Computed values

Rb₂Mn₅Te₆ (rubidium manganese telluride) [#44] was studied in DFT (PBE), where its theoretical density equals 4.54 g/cc, its energy relative to competing phases equals 32 meV/atom and its cohesive energy (E_coh) equals 3.17 eV/atom.
Within r²SCAN+U, Rb2MnO4 [C2/m] is found to have a theoretical density of 3.69 g/cc and an energy relative to competing phases of 23 meV/atom.
Within r²SCAN+rVV10, MnFeO₃(OH) [#7] is found to have a theoretical density of 4.91 g/cc and a cohesive energy (E_coh) of 4.89 eV/atom.
Within DFT (r2SCAN), La₃AgNiO₆ (lanthanum silver nickel oxide) [#167] is found to have a theoretical density of 7.41 g/cc, an energy relative to competing phases of 87 meV/atom and a cohesive energy (E_coh) of 6.02 eV/atom.